First-principles data

barium bromate [C2/c, No. 15] by r2SCAN meta-GGA -> self-trapping energy for holes 0.87 eV, hole polaron level above the VBM 2.53 eV
Y2O2(SO4) [C2/c] by r2SCAN meta-GGA -> self-trapping energy for holes 0.83 eV, hole polaron level above the VBM 2.29 eV
B4O5S [P21/m, No. 11] by r2SCAN+rVV10 -> self-trapping energy for holes 0.42 eV, hole polaron level above the VBM 1.10 eV
Ca(OH)I [Pnma] by r2SCAN+rVV10 -> self-trapping energy for holes 0.29 eV, hole polaron level above the VBM 1.30 eV
BaBr2·H2O [P21/m, No. 11] by r2SCAN meta-GGA -> self-trapping energy for holes 0.80 eV, hole polaron level above the VBM 2.31 eV
sodium metazirconate [C2/m, No. 12] by r2SCAN meta-GGA -> self-trapping energy for holes 0.87 eV, hole polaron level above the VBM 2.49 eV
BiPO4 [I41/amd] by r2SCAN meta-GGA -> self-trapping energy for holes 0.74 eV, hole polaron level above the VBM 2.16 eV
Sr2ZnBeF8 [I-4] by r2SCAN+rVV10 -> self-trapping energy for holes 1.62 eV, hole polaron level above the VBM 4.80 eV